Simulation summary

When the gas-phase dissociation GaMe(hfac)⁺ → GaMe + hfac⁺ (rearranged) (hfac: hexafluoroacetylacetonato) is calculated with ωB97M-V//ωB97X-D3(BJ) (remark: not checked against measurements), the energy of dissociation at 0 K is 6.54 eV.